Si, vacancy-mediated nitrogen diffusion on the silicon sublattice, -1 charge state, unpaired electrons: 2 by RPA+ on r2SCAN's orbitals (remark: r2SCAN's gap at that k-point is only 0.39 eV in one structure, and the RPA is unsure at small gaps; The program warned of lost_moment; this method missed its lab check) → migration barrier in all three dimensions 3.10 eV
Ba2BiCu2S5 [C2/m, monoclinic], (31-1) facet, top layer Cu, then Ba by r²SCAN → surface energy σ 0.34 J/m^2
NdCo2B2 [I4/mmm, tetragonal], (101) facet, top layer B, then Co by r²SCAN → surface energy σ 2.45 J/m^2
Mg2OSe [Pmmn, orthorhombic], cobalt substitutional on magnesium, on the 2a site, fractional coordinates 0.25, 0.25, 0.17 by r2SCAN with HSE06 band edges → number of unpaired electrons (q = +1) 0.00, number of unpaired electrons (q = 0) 3, number of unpaired electrons (q = -1) 2
TiSnO3 [P2_1/m, monoclinic], (011) facet, top layer Sn, then O by r2SCAN+rVV10 → calculated forbidden gap width at the crystal surface 2.23 eV
pseudowollastonite-type SrSiO3, oxygen self-interstitial, in the growth limit that most favours this defect by r2SCAN with HSE06 band edges → defect formation energy ΔHD,q (q = +1, EF = EV) 1.55 eV, defect formation energy ΔHD,q (q = 0, EF = EV) 2.51 eV, defect formation energy ΔHD,q (q = -1, EF = EV) 5.47 eV, defect formation energy ΔHD,q (q = -2, EF = EV) 8.61 eV
La2SnO2S3 [Pnma, orthorhombic], (011) facet, top layer La, then S, from the bulk band edges by r²SCAN → electron affinity 2.97 eV
LaSnO [P4/nmm, tetragonal], (100) facet, top layer a half layer of LaSnO, then LaSnO by r²SCAN → outward displacement of the outermost La atoms relative to the slab centre -0.12 Å, outward displacement of the outermost Sn atoms relative to the slab centre -0.58 Å, outward displacement of the outermost O atoms relative to the slab centre 0.00 Å
CsTl [Fddd, orthorhombic], (001) facet, top layer Cs, then Cs and 2 Tl, from the bulk band edges by r²SCAN → VBM depth below vacuum 1.83 eV
Ba2SrWO6 [R-3, rhombohedral], (01-12) facet, top layer O, then 2 Ba, from the bulk band edges by r²SCAN → electron affinity 0.95 eV
LaAg8Al4 [I4/mmm, tetragonal], (110) facet, top layer 2 Ag, then 2 Ag and 2 Al by r²SCAN → work function φ 4.06 eV
La5NiGa2 [Pbam, orthorhombic], (110) facet, top layer a half layer of Ni, then La by r²SCAN → surface energy σ 0.86 J/m^2